Computed values

Compound; Space group; System; Functional; Remark; Result
cubic Bi2Pd; #225; substitutional Mg on the Bi site, site fraction 1/16; HSE06; -; D(E) averaged from about 0.4 eV below to about 0.4 eV above EF 0.353 states/eV per atom
ordered In0.75Ga0.25Se0.75S0.25; -; neutral Se antisite on the S site in a sheet, 32-atom supercell, elemental reference states; r2SCAN; -; formation energy E_f 0.09 eV
WRh4Pt4; I4/mmm; (001) surface, 5.8 Å film; LDA; -; calculated bandgap energy 0.00 eV
Ta5Rh; Cmmm; -; r2SCAN; -; "a 3.274 Å; lattice parameter b 13.63 Å; lattice parameter c 4.615 Å"
cubic ordered Hf0.5Zr0.5Cr2; #216; neutral Cr antisite on the Hf site, 24-atom supercell; r2SCAN; -; "D(E) averaged from about 0.4 eV below to about 0.4 eV above EF 0.730 states/eV per atom; spin polarization near the Fermi level -10.11 %; net spin magnetisation per cell 0.199 μB; largest single-site spin moment (m_max) 3.001 μB"
triclinic ordered Bi2S0.5Te2.5; #1; substitutional Sn on the Bi site (site 4 of 4), site fraction 1/12; r2SCAN+D3(BJ); doubtful; substitutional energy 0.22 eV
orthorhombic FeSb2 (001); #58; 6.2 Å thin film; PBEsol; doubtful; "nearest-neighbor distance averaged over all atoms 2.439 Å; slab thickness between the outermost nuclei 4.517 Å; min. internuclear distance 2.417 Å"
monoclinic W2NiP3 (100); #12; 12.1 Å thin film; r2SCAN+SOC; -; γ_surf 1.96 J m-2
tetragonal HfGaAl (001); #129; 7.0 Å thin film; r2SCAN+D3(BJ)-ATM; -; work function 4.06 eV
tetragonal MnPd2Ga; #123; neutral missing Ga atom, 32-atom supercell, elemental reference states; HSE06; doubtful: it includes the strain energy of another functional's geometry; formation energy E_f 1.20 eV
tetragonal MnNi5Se8; #119; -; BEEF-vdW; -; "D(E) averaged from about 0.4 eV below to about 0.4 eV above EF 0.615 states/eV per atom; spin polarization near the Fermi level -18.02 %; largest single-site spin moment (m_max) 1.986 μB"
orthorhombic PtNiCuAl; #47; -; PBEsol; -; "a 3.521 Å; lattice parameter b 3.745 Å; lattice parameter c 3.777 Å"
monoclinic RuAsSe (100); #4; 11.2 Å thin film; PBEsol; -; E_vac − E_CBM 5.01 eV
ZnAlInSiN4; I-4; -; PBEsol; doubtful: it relaxed to a cell whose proportions differ from the given one's by over 8%; mean atomic volume 11.4 Å³/atom
monoclinic AsSe2; #5; -; HSE06+D3; -; mean interlayer distance 5.121 Å
Sc3RhNi2Sn3; P-62m; (10-10) surface, 18.8 Å film; r2SCAN+rVV10; -; D(E) averaged from about 0.2 eV below to about 0.2 eV above EF 0.476 states/eV per atom
tetragonal Ba2Mg4Sn3Sb; #115; -; vdW-DF3-opt1; doubtful; D(E) averaged from about 0.4 eV below to about 0.4 eV above EF 0.245 states/eV per atom
NbTaGe2Sb2; P4mm; -; PET-OMat-S (machine-learned potential); -; mean atomic volume 19.5 Å³/atom
tetragonal ordered Sr0.8Ca0.2O (001); #87; 10.1 Å thin film; PBEsol; -; γ_surf 0.58 J m-2
triclinic BaBS3; #1; neutral missing S atom (site 1 of 6), 30-atom supercell; DD-RSH-CAM; -; "calculated largest gap near EF 3.296 eV; calculated E_gap (HOMO-LUMO) 3.296 eV"
In2Al3As5; Cm; (010) surface, 6.2 Å film; HSE06; -; valence band maximum below the vacuum level 5.63 eV
monoclinic ordered InGa0.5Al0.5Se3; #15; -; HSE06; -; "a 12.12 Å; lattice parameter b 16.51 Å; lattice parameter c 6.254 Å; density 4.946 g/cc; nearest-neighbor distance averaged over all atoms 2.513 Å; angle between the a and c axes of the conventional cell 120.8 °"
trigonal Ti6Bi2As; #157; neutral As antisite on the Bi site, 27-atom supercell; WC; -; D(E) averaged from about 0.4 eV below to about 0.4 eV above EF 0.980 states/eV per atom
orthorhombic Y5Co2Si; #69; substitutional Cu on the Co site (site 1 of 2), site fraction 1/8; HISS; doubtful: it relaxed to a cell whose proportions differ from the given one's by over 8%; D(E) averaged from about 0.4 eV below to about 0.4 eV above EF 0.619 states/eV per atom
TiIrZn2; F-43m; (110) surface, 6.5 Å film; optB88-vdW; doubtful: the cell's symmetry or starting geometry may have kept it from a lower structure; work function 4.66 eV
cubic WFe4Al; #216; substitutional Zn on the Al site, site fraction 1/4; PBEsol+DMFT; -; "largest long-lived d-shell local moment in the paramagnetic state 0.897 μB; max. d-shell μ_inst 1.986 μB"
Pt2NiCuAl6; P3m1; -; HSE06; doubtful: it includes the strain energy of another functional's geometry; formation energy per atom -0.82 eV per atom
MgBiS2Br; -; film, in (100) orientation,, with a thickness of about 13 Å, orientation given in the ordered crystal's own axes; HSE06; -; E_vac − E_CBM 3.64 eV
tetragonal Rb2Hg2SnI4; #139; -; rMS-RPBEl; doubtful: it includes the strain energy of another functional's geometry; formation energy per atom -0.83 eV per atom
triclinic K2N2F; #2; substitutional C on the N site, site fraction 1/14; r2SCAN; -; D(E) averaged from about 0.4 eV below to about 0.4 eV above EF 0.352 states/eV per atom
Ni8BC3; P422; -; PBEsol; -; formation energy per atom 0.23 eV per atom
NiHfAs2; -; (100) film, about 10 Å thick (on the ordered crystal's own axes), with P for the outermost As; PBEsol+DMFT; -; "largest long-lived d-shell local moment in the paramagnetic state 0.106 μB; max. d-shell μ_inst 0.988 μB; mass enhancement factor 1.128"